{"formula": "hydroxylated (0001) surface of α-Al2O3 at a bridging OH coverage of 15.3 nm⁻²", "case": "band of the O-H stretch of weakly hydrogen-bonded OH bonded to two Al (the lower in wavenumber of 2 such; one mode per cell) at the reacting site before the step O-SiMe3* + TiCl4 → O-TiCl3* + SiMe3Cl (earlier: SiMe3(NMe2) binds at O-H and loses NMe2 as HNMe2), 1.4 nm² surface cell", "xc": "PBEsol", "remark": "not checked against measurements", "infrared intensity per cell for polarization perpendicular to the surface [km/mol]": 50}